Calculations on FrCdCl3 [Pm-3m, cubic] with DD-RSH-CAM yield a calculated direct gap Eg,dir of 5.158 eV.
Calculations on PbGeSTe [Cm, monoclinic] with r2SCAN meta-GGA yield a lowest optical phonon frequency at Γ (imaginary shown as negative) of -46.76 cm⁻¹.
With PBEsol+U, we obtain for Ca2Bi2O7 [P-1, triclinic] an electron effective mass of 0.29 m0.
With HSE12s, we obtain for CaAg5Ga [I-4m2, tetragonal] a calculated energy gap of 0.00 eV.
Calculations on LaSi3Ge2 [Imm2, orthorhombic] with r2SCAN+rVV10 yield a calculated energy gap of 0.00 eV.
With PET-MAD-S 1.6 (machine-learned potential), we obtain for Cd3Zn3SeTe5 [P3m1, trigonal] (at 2 GPa) (remark: without LO-TO splitting) a highest phonon wavenumber at q = 0 (without LO–TO splitting) of 227 cm⁻¹.
With GGA-PBEsol, we obtain for Rb3LiI8 [Cm] a mean distance between the lithium site and the 8 closest atoms of 3.501 Å.
Calculations on ScZr2Al [P4/mmm, tetragonal] with HSE06 hybrid DFT (remark: doubtful) yield a Fermi-surface average of vF of 2.943 10⁵ m/s.
Calculations on Cs4CuAu2Ag [Pmm2, orthorhombic] with r2SCAN+SOC (remark: doubtful: it includes the strain energy of another functional's geometry) yield a mixing energy relative to Cs4Au3Ag and Cs4Cu3Ag in the Pmm2 structure of -16.69 meV per atom.
Calculations on scheelite-type BaWO4 (+3% biaxial strain in (001), no Poisson relaxation) with GGA-PBEsol yield an E_strained − E_unstrained of 12.80 meV per atom and an average of the two in-plane principal stresses (tension taken as positive) of 3.789 GPa.
With SG4, we obtain for Li2Al [Cmmm, orthorhombic] an average volume per atom of 16.0 Å³ per atom.
Calculations on RuB [P-6m2] with MS2 yield a ρ0λ within the basal plane of 8.158 10⁻¹⁶ Ω m² and a ρ0 × λ (∥ c) of 25.37 10⁻¹⁶ Ω m².